rev-vdW-DF2//r2SCAN+rVV10 run on hydroxylated hexagonal La2O3(0001), with 10.0 OH per nm², reaction O-Zr(NMe2)3* + H2O → O-Zr(NMe2)2(OH)* + HNMe2 (co-reactant's ligand exchange; following O-H* + Zr(NMe2)4 → O-Zr(NMe2)3* + HNMe2; the grafted Zr is bonded to one O and two OH of the surface), 1.20 nm² cell (remark: r2SCAN+rVV10 missed its lab check on barriers; a higher saddle may lie on the way; the saddle covers only a later part of the step; the saddle covers only part of the step) finished: reverse barrier (from the adsorbed products) = -0.02 eV
HSE run on near-interface N vacancy in Al2SiO5/GaN(0001), 6.2 Å into the GaN from interface 2, the N face, (000-1), of GaN against Al2SiO5, total charge +1, reaction: the N vacancy + H2 → 2 H on its cations (remark: one path at one site in one model; the H2 is bound to the site; not checked against measurements) finished: reverse barrier = 1.92 eV
r2SCAN+rVV10 run on clean β-Ga2O3(010) surface, etch step *GaF + HF(g) → *GaF-F + H (on 1 O), where F is shared with Ga (HF splitting its H-F bond; once the site has reacted with 1 HF), computational cell spanning 1.37 nm² in the surface plane (remark: not checked against measurements; a barrierless path may exist; a higher saddle may lie on the way; a lower path may exist; a surface atom is also pulled from its site; the molecule first splits at other atoms; the saddle covers only a later part of the step; the saddle covers only part of the step; the surface is metastable, as it has a lower form) finished: reverse barrier = 0.15 eV
r2SCAN+rVV10 run on Si dangling bond back-bonded to three O atoms near the SiO2/Si(110) interface, 4.3 Å into the amorphous SiO2 from interface 2, total charge 0, reaction: Si• + NH3 → Si-NH2 + H (remark: one path at one site in one model; the bonds that change differ from those named; not checked against measurements) finished: reverse barrier = 0.25 eV
RPBE//r2SCAN+rVV10 run on InN(10-10) clean surface, reaction Mg(C5H5)2(g) → MgC5H5* + C5H5* (dissociative adsorption; MgC5H5 goes to the N atom and C5H5 to the In atom) at two bonded surface atoms (bare In and bare N), cell cross-section 1.61 nm² parallel to the surface (remark: r2SCAN+rVV10 missed its lab check on barriers; a higher saddle may lie on the way; the saddle covers only a later part of the step; the saddle covers only part of the step; the saddle may be that of another motion) finished: reverse barrier (from an intermediate) = 0.09 eV
RPBE run on single oxygen vacancy near the interface between (100)-oriented orthorhombic Hf0.5Zr0.5O2 and the amorphous Al2O3 beneath it, 5.9 Å into the orthorhombic Hf0.5Zr0.5O2 from interface 1, total charge 0, reaction: among the atoms of the O vacancy + H2, a step that breaks Zr-H and Hf-H and forms Hf-H (remark: one path at one site in one model; a more direct path may be much lower; a doubtful saddle; no saddle lies above both ends; not checked against measurements) finished: reverse barrier = 0.81 eV
r2SCAN+rVV10 run on bare Cu(111) surface, reaction MoOCl4 → MoOCl3* + Cl* (dissociative adsorption), cell cross-section 0.88 nm² parallel to the surface (remark: this method missed its lab check on barriers; a higher saddle may lie on the way; the saddle covers only a later part of the step; the saddle covers only part of the step) finished: reverse barrier = 0.08 eV
HSE06-D3(BJ)//r2SCAN+rVV10 run on Si(100)-2×1 with the dangling bond of every dimer atom saturated by one H, etch step H2O2(g) → H2O (near the surface, with no covalent bond to it) + O (on the site's neighbour Si and a further Si), with the surface's Si-Si parted (the first reaction of H2O2 near the Si-Si back bond of (*Si)2(*SiH)SiH; biaxially strained by -2%), computational cell spanning 1.14 nm² in the surface plane (remark: r2SCAN+rVV10 missed its lab check on barriers; a structure isn't fully relaxed; another bond may react more easily) finished: reverse barrier = 3.05 eV
HSE06-D3(BJ)//r2SCAN+rVV10 run on bare wurtzite ZnO(10-10), reaction ZrCp(NMe2)3 → Zr(C5H5)(NMe2)2* + NMe2* (dissociative adsorption), 1.34 nm² cell (remark: r2SCAN+rVV10 missed its lab check on barriers; a higher saddle may lie on the way; a lower path may exist; crowded by its periodic images; the saddle covers only a later part of the step; the saddle covers only part of the step) finished: reverse barrier = 0.98 eV
rev-vdW-DF2//r2SCAN+rVV10 run on Ge(100)-2×1 with the dangling bond of every dimer atom saturated by one F, etch step (*Ge)GeF3 + H2O(g) → *GeH + GeF3(OH)(g) (H2O breaking the last Ge-Ge back bond; once the site has reacted with 2 F2), computational cell spanning 1.28 nm² in the surface plane (remark: r2SCAN+rVV10 missed its lab check on barriers; a barrierless path may exist; a higher saddle may lie on the way; may include the relief of strain in an etched pit; other bonds change too; the saddle covers only a later part of the step; the saddle covers only part of the step) finished: reverse barrier (from the adsorbed products) = 0.63 eV
r2SCAN+rVV10 run on dangling bond on a Ge atom back-bonded to two Ge and one Si, near the interface between SiO2 and unstrained Si0.25Ge0.75(001), 0.5 Å into the Si0.25Ge0.75 from interface 2, total charge 0, reaction: Ge• + HCl → Ge-Cl + H (remark: one path at one site in one model; the released atom ends up bonded, not free; more than one step, with one saddle converged; not checked against measurements) finished: reverse barrier = 0.98 eV
HISS run on a Si dangling bond (backed by three O) near the interface of nitrided SiO2 on Si0.75Ge0.25(110) strained to Si, 6.1 Å into the amorphous SiO2 from interface 1, total charge 0, reaction: Si• + HF → Si-F + H (remark: one path at one site in one model; the released atom ends up bonded, not free; not checked against measurements) finished: reverse barrier = 2.80 eV